Calculated properties

Calculations on C$_8$H$_{16}$N$_2$O$_8$S$_2$ [P$\bar{1}$, No. 2] with r²SCAN+rVV10 shifted to the HSE06 gap yield a principal refractive index at 589 nm (axis inclined 44° to c) of 1.66, a refractive index at 589 nm for light polarized at 36° to b of 1.68 and a refractive index n at 46° from [100] (λ = 589 nm) of 1.72.
Calculations on NaNpI$_4$ [C2/m, No. 12] with HSE06 yield a theoretical energy gap of 2.6 eV.
With HSE06, we obtain for CsSrNbSe$_4$ [P2$_1$/m, No. 11] a theoretical minimum direct band gap of 2.53 eV and a theoretical SOC-corrected band gap of 2.44 eV.
Calculations on BaSrPuN3 [C2/c] with r²SCAN yield a hole effective mass along b of 2.4 m_e, a m* of holes at 13° from the normal to (001) of 3.3 m_e and a m$_h$* (13° from a) of 11 m_e.
Calculations on Ag$_2$Zn$_8$Ga [C2/m, No. 12] with r²SCAN yield a CIELAB lightness L* of 93, a redness (a*) of 0.00, a b* of 3 and a CIE 1976 a,b chroma of 3.
With r²SCAN, we obtain for LaMg2Zn2Sn2 [R-3m] a reflectance trough wavelength of 620 nm and a reflectance at the dip of 56 %.
With r²SCAN+rVV10, we obtain for LiH$_2$At [Cmcm, No. 63] an electron effective mass along [100] of 0.28 m_e, an effective mass of electrons along the crystallographic c axis of 0.69 m_e and an electron effective mass along the b axis of 1.0 m_e.
With HSE06, we obtain for Li$_2$AlF$_6$ [P4$_2$/mnm, No. 136] a theoretical minimum direct band gap of 0.55 eV.
With r²SCAN, we obtain for Zr4BiSb [I4mm] a 4d-projected electron count per Zr site in the occupied bands of 3.2, an E$_F$-referenced center of mass of the occupied Zr 4d partial DOS of -1.75 eV, a 6s-projected electron count per Bi site in the occupied bands of 1.5, an E$_F$-referenced center of mass of the occupied Bi 6s partial DOS of -11.95 eV, a 6p-projected electron count per Bi site in the occupied bands of 3.6 and an E$_F$-referenced center of mass of the occupied Bi 6p partial DOS of -3.67 eV.
Calculations on Cu$_2$NiTi$_3$S$_8$ [R$\bar{3}$m, No. 166] with r²SCAN yield a bulk/shear modulus ratio of 2.51, a longitudinal sound velocity of 6.11 km/s, a transverse elastic wave velocity v$_t$ of 3.12 km/s, a v$_m$ of 3.49 km/s, a Θ$_D$ of 400 K and a minimal lattice thermal conductivity (k$_{min}$) of 1.0 W/mK.
With r²SCAN, we obtain for La$_8$NiIn$_3$ [P6$_3$mc, No. 186] a plasma energy of 1.21 eV, a root mean square (RMS) electron velocity on the Fermi surface of 1.54 ×10⁵ m/s, an interconnect figure of merit ρλ of 57.6 ×10⁻¹⁶ Ω m², an ω$_p$,min of 1.17 eV, a largest principal plasma frequency of 1.30 eV and a ρλ product along the best axis of 50.3 ×10⁻¹⁶ Ω m².
With r²SCAN+rVV10, we obtain for Ba3Pd4Sb4 [Pmmm] a bare intraband plasma frequency ħω_p of 3.16 eV, a lowest principal unscreened plasma frequency of 2.86 eV, a lowest plasmon energy of 11.69 eV, a percentage of solar radiation absorbed by an opaque slab of 58 %, a visible light transmittance of a 10 nm film of 43 % and a bandwidth of hyperbolic dispersion of 0.00 eV.
Calculations on cesium hexafluororhenate(IV) [Fm$\bar{3}$m, No. 225] with r²SCAN yield a formation energy of -2.8 eV/atom.
With r²SCAN, we obtain for NiPt$_3$Al$_4$ [R3, No. 146] an average atomic basin volume of nickel from Bader analysis of 15.9 Å³, an average atomic basin volume of platinum from Bader analysis of 24.9 Å³ and an average atomic basin volume of aluminum from Bader analysis of 5.3 Å³.
With r²SCAN, we obtain for TaPtCu$_4$ [F$\bar{4}$3m, No. 216] a theoretical energy gap of 0.0 eV.
With r²SCAN, we obtain for MnAu [P4/mmm, No. 123] a formation energy of -0.3 eV/atom.
With r²SCAN, we obtain for Ti$_6$MoRu [I4/mmm, No. 139] a reflectance trough wavelength of 420 nm and a reflectance at the dip of 51 %.
With r²SCAN, we obtain for GdScO3 [R-3] an E(VB) − E(VB−1) in the spin channel of the valence-band maximum of 0.06 eV.
With r²SCAN, we obtain for Sc$_2$Zn$_{16}$Sn [R3m, No. 160] a reflectance at 450 nm of 68 %, a reflectance at 550 nm of 61 %, a reflectance at 633 nm of 60 % and a reflectance at 650 nm of 60 %.
With r²SCAN, we obtain for Mo$_2$Cr [Cmcm, No. 63] a plasma energy of 4.98 eV, a root mean square (RMS) electron velocity on the Fermi surface of 5.96 ×10⁵ m/s, an interconnect figure of merit ρλ of 12.9 ×10⁻¹⁶ Ω m², an ω$_p$,min of 3.84 eV, a largest principal plasma frequency of 5.52 eV and a ρλ product along the best axis of 10.5 ×10⁻¹⁶ Ω m².
With r²SCAN, we obtain for Li$_2$SrNpF$_8$ [C2, No. 5] a shear modulus μ of 25.3 GPa, a Young's modulus of 67.8 GPa, a Poisson ratio of 0.34, a crystallographic density D$_x$ of 5.18 g/cm³, a K of 68.0 GPa and an A$_U$ of 1.0.
With r²SCAN, we obtain for SrIr$_3$Zn$_2$ [P6/mmm, No. 191] a plasma energy of 3.85 eV, a root mean square (RMS) electron velocity on the Fermi surface of 3.34 ×10⁵ m/s, an interconnect figure of merit ρλ of 13.4 ×10⁻¹⁶ Ω m², an ω$_p$,min of 3.76 eV, a largest principal plasma frequency of 4.04 eV and a ρλ product along the best axis of 12.9 ×10⁻¹⁶ Ω m².
With r²SCAN+rVV10, we obtain for TlN2F [Cm] an in-plane effective electron mass m*$_e$,∥ of 0.50 m_e, a density of states effective mass for electrons of 0.72 m_e, an effective conduction band density of states (300 K) of 1.5e+19 cm⁻³, an energy distance from the lowest conduction band to the next of 1.57 eV, a valence-band hole effective mass of 2.2 m_e and an in-plane hole effective mass of 1.5 m_e.
Calculations on C$_{10}$H$_{10}$Br$_6$CuN$_2$ [P$\bar{1}$, No. 2] with r²SCAN+rVV10 yield a total magnetic moment per atom of 0.0 Bohr magnetons per atom.